Calculated properties

Within HSE06 at r2SCAN's lattice, the As_Si–S_Si complex in Si-I (charge 0, Cs but nearly C3v symmetry, atom: the defect's S, with 3 Si as neighbours) is found to have an Einstein wavenumber ν̃_E in the stiffest direction with the remaining atoms held fixed (supercell of 64 sites, one k-point) of 306 cm⁻¹.